formula  functional  remark  ΔE<sub>c</sub> [eV]
MgZn3Se3Te on In2PAs at −0.3% strain, cation first, with As–Be pairs  HSE06 with PBE spin-orbit shift and PBE potential alignment  positive if it keeps its carrier in the second material  0.283
Ga<sub>3</sub>InAs<sub>4</sub>/Ge with a cation-terminated interface at +0.7% strain  VASP (PBE)  positive if it keeps its carrier in the second material  -0.324
In<sub>2</sub>AsSb strained by +0% and capped with MgCdTe<sub>2</sub>, cation layer first  VASP (PBE)  positive if it keeps its carrier in the second material  0.962
Ga<sub>3</sub>InAs<sub>4</sub> strained by +0% and capped with GaInP<sub>2</sub>, cation layer first  Ours   (PBE)  positive if it keeps its carrier in the second material  0.489